Calculated properties

| crystal | symmetry | system | method | result |
|---|---|---|---|---|
| PtCa | Cmcm | without spin polarization | DFT (PBE) | density 8.36 g/cm³; cohesive energy 4.58 eV/atom; states at Fermi level 0.18 per eV per atom |
| LiScBr4 | P2 | - | r²SCAN+rVV10 | density 3.90 g/cm³; energy above competing phases 19 meV/atom; cohesive energy 3.82 eV/atom |